Calculations on LiNbSO in C2/m, No. 12 with r2SCAN yield an average distance from O to its 6 nearest neighbors of 2.317 Å and an average distance from S to its 6 nearest neighbors of 2.460 Å. With HSE06, we obtain for Ba₅SrS₅O in Cm, No. 8 an average distance from O to its 6 nearest neighbors of 2.979 Å and an average distance from S to its 6 nearest neighbors of 3.157 Å.